Simulation summary

## Ru(0001)-(2×2) with 0.25 ML of O in hcp sites, Cl atom (in C2H6ClSi; bonded to Si, and to Ru of the surface) of reacted SiMe2Cl2 (split into C2H6ClSi (on O and Ru) and Cl (on Ru)), coverage = 0.99/nm2
PBEsol ΔSCF on r2SCAN+rVV10 geometries results
remark: its lab check passed, but had no case like this; other products may be lower
core-level Cl 2p3/2 binding energy (from the Fermi level, calibrated to one measured line): 199.52 eV

## α-cristobalite SiO$_2$(101) surface with 4.9 single silanol groups per nm², Cl atom (in Cl4Si2; bonded to Si; one of 4 alike) of the adsorbed product of the step O-Si(SiCl3)Cl2* + H → O-Si(SiCl3)Cl* + HCl (earlier: Si2Cl6 binds at O-H and loses Cl as HCl; SiCl3 = trichlorosilyl), coverage = 0.61/nm2
r2SCAN ΔSCF on r2SCAN+rVV10 geometries results
remark: its lab check passed, but had no case like this; the product may have lower forms
core-level Cl 2p3/2 binding energy (from the vacuum level of the adsorbate-free surface, calibrated to one measured line): 205.79 eV